First-principles data

r²SCAN run on GaAsP2O8 (C2/c) finished: density ρ = 3.88 g/cm^3, decomposition energy (negative if stable) = 30 meV/atom, cohesive energy = 5.00 eV atom⁻¹